First-principles data

With G0W0@ωB97X-D3(BJ)//ωB97X-D3(BJ), we obtain for gaseous Bi(NMe2)3 (name: tris(dimethylamido)bismuth) (remark: not checked against measurements) an ionization energy of occupied level 20, counted from the highest, degenerate levels grouped of 27.0 eV.

Calculations on gaseous GaCl2(NEtMe) (name: dichloro(ethylmethylamido)gallium) with G0W0@ωB97X-D3(BJ)//ωB97X-D3(BJ) (remark: not checked against measurements) yield an ionization energy of occupied level 20, counted from the highest, degenerate levels grouped of 27.3 eV and an ionization energy of occupied level 21, counted from the highest, degenerate levels grouped of 28.2 eV.

Calculations on gaseous Ga(acac)3 (name: tris(acetylacetonato)gallium) with G0W0@ωB97X-D3(BJ)//ωB97X-D3(BJ) (remark: not checked against measurements) yield an ionization energy of occupied level 20, counted from the highest, degenerate levels grouped of 16.7 eV, an ionization energy of occupied level 21, counted from the highest, degenerate levels grouped of 17.2 eV, an ionization energy of occupied level 22, counted from the highest, degenerate levels grouped of 18.9 eV, an ionization energy of occupied level 23, counted from the highest, degenerate levels grouped of 19.0 eV, an ionization energy of occupied level 24, counted from the highest, degenerate levels grouped of 22.4 eV and an ionization energy of occupied level 25, counted from the highest, degenerate levels grouped of 23.6 eV.

With G0W0@ωB97X-D3(BJ)//ωB97X-D3(BJ), we obtain for gaseous ZnEt(OSiMe3) (name: ethyl(trimethylsiloxo)zinc) (remark: not checked against measurements) an ionization energy of occupied level 20, counted from the highest, degenerate levels grouped of 28.6 eV.